## amorphous Y2O3, reaction Y-O + H2 → Y-H + H-O of one molecule with one Y-O bond, at one 2.29 Å bond picked for a low transition state, with the attacked Y bonded to 6 O, and the leaving O to 3 Y at angles of 104° and 151° to the bond
r2SCAN+rVV10 results
remark: barely checked against measurements; a learned potential made the glass; probably about 0.2 eV too low, to judge by coupled cluster on molecules; the search is unsure in glasses with a metal; includes the molecule's move from another atom, where it may react more easily; next to no barrier is left with zero-point energy; the attacked bond doesn't fully break
E_TS − E(lowest state of the molecule beside the bond): 0.03 eV

## gaseous W(OOH)Cl5
ωB97X-D3(BJ) results
dipole moment μ: 0.68 D

## interstitial O near the interfaces of the Hf0.5Zr0.5O2/SiO2/Si(001) structure, 4.6 Å into the amorphous Hf0.5Zr0.5O2 from interface 3, the second interface of SiO2 with Hf0.5Zr0.5O2, bonded to 1 Hf + 2 Zr at charge -2
DFT (r2SCAN) results
remark: one site in one model; shallow levels aren't counted
thermodynamically stable charge state across the entire band gap of Si: -2 e

## a-InGaZnO (In:Ga:Zn = 3:2:1), In atom (bonded to 6 O at 2.06 to 2.51 Å), quenched sample no. 6, free of defects
LAK on r2SCAN geometries results
remark: such values missed their lab check, which had only other elements; a learned potential made the glass
C_Q (e²qQ/h) of ¹¹⁵In: -165 MHz